DFT results

Q: What does r²SCAN+rVV10 give for the etch step (*CH2)(*O)2SiF + HF(g) + HF(g) → (*CH2)(*O)SiF2 + *OH + HF(g) (HF breaking the Si-O back bond, with a second HF as the proton's relay; CH2 in place of one of the site's O neighbours) on SiO₂(101) surface in the α-cristobalite phase with a silanol number of 4.9 OH/nm² (single silanols) (simulation cell of 1.63 nm²) (remark: not checked against measurements; a better way to the gas may need less)?
A: The E_des of the gaseous product is 0.57 eV.